With RPBE, we obtain for Ni self-interstitial diffusion along the Σ3 (111)[1-10] symmetric tilt GB in CsCl-type NiAl (remark: not checked against measurements) a segregation energy of the defect from the NiAl lattice interior (negative = trapped at the boundary) of -3.30 eV.